DFT results

Crystal; Space group; Theory; Remark; Result
Zr3N; P6322; HSE06; without LO-TO splitting; highest phonon wavenumber at q = 0 (without LO–TO splitting) 505 1/cm
Ru₃IrGeSi₃; R3, No. 146; r2SCAN; -; density of states N(E) averaged over approximately E_F ± 0.2 eV 0.587 states/eV per atom